Computed values

[HSE06] Fe-Pt-Ni compound FePt2Ni5 (space group Cmmm), neutral O in an interstitial position, 32-site supercell (remark: doubtful): net spin moment of the cell = 35.41 μB
[r²SCAN+rVV10] Ag-Zn compound Ag4Zn5 (space group I4/mmm), Ni on the Zn site (next to 4 Ag and 8 Zn), 1-in-15 replacement: density of states within about 0.4 eV of the Fermi level = 0.274 states/eV per atom
[SOGGA] SiGe (space group P-4m2), Sb on the Ge site (next to 4 Si), 1-in-32 replacement (remark: doubtful: it includes the strain energy of another functional's geometry): substitution energy = 0.79 eV
[r2SCAN] scandium rhodium arsenide (Sc6RhAs2) (space group P-62m), (10-10)-oriented surface, 6.3 Å thick: calculated band gap = 0.00 eV